Computed values

Formula	Symmetry	System	Method	Result
BaPbZr2O6	Pmm2	-	DFT (r2SCAN)	computed E$_{gap}$ 3.90 eV
SnGeBi$_4$Te$_8$	-	freestanding sheet, uniaxial ΔL/L$_0$ = +2% along the in-plane direction orthogonal to a shortest lattice vector	DFT-PBEsol	unit cell dimension a 4.279 Å; b-axis lattice constant 7.610 Å; average nearest-neighbor distance ⟨d$_{NN}$⟩ 3.011 Å; thickness d from the bottommost to the topmost atom 11.17 Å; shortest Te nearest-neighbour distance 2.799 Å; d$_{max}$ from Te to its first coordination shell 3.312 Å